First-principles data

a hexagonal Ag<sub>3</sub>Al(11-20) slab (space group P-6m2) (t<sub>film</sub> = 7.2 Å) was studied in HISS, where its theoretical VBM–CBM gap equals 0.00 eV.
Within LDA+SOC, a trigonal SrRuNiO<sub>6</sub>(11-20) slab (space group P312) (t<sub>film</sub> = 5.0 Å) (remark: doubtful: the gap is so narrow that the bands may be crossed or inverted) is found to have a theoretical VBM–CBM gap of 0.13 eV.